Calculated properties

Compound & Space group & Theory & Minimum first-shell coordination distance d$_{min}$ of Cl [Å] & Distance from Cl to its farthest first-shell neighbor [Å] \\
\hline
monoclinic Cl$_3$Sn & C2/m & r2SCAN+D3(BJ) & 2.311 & 2.319 \\